Simulation summary

| Formula | Symmetry | Case | Theory | Remark | Energy relative to the unstrained cell [meV/atom] |
|---|---|---|---|---|---|
| Mg3Pd4Ga2 | P-3m1 | +2.4% biaxial strain in the (0001) plane | r2SCAN meta-GGA | doubtful | 12.23 |